{"compound": "SiO2 (amorphous, densified)", "system": "reaction Si-O + NH3 → Si-NH2 + H-O of one molecule with one Si-O bond, transition structure for scission of a representative 1.62 Å bond in a 137° Si–O–Si bridge, target Si bound to 4 O, departing O to 2 Si", "method": "r2SCAN+rVV10", "remark": "the glass is a bond-switching model; the attacked bond doesn't fully break", "q_Bader(attacked Si) [e]": 3.22, "AIM charge on the departing oxygen atom [e]": -1.50, "Bader charge on the N atom of the molecule [e]": -1.58, "partial charge (Bader) on the transferred H [e]": 0.60}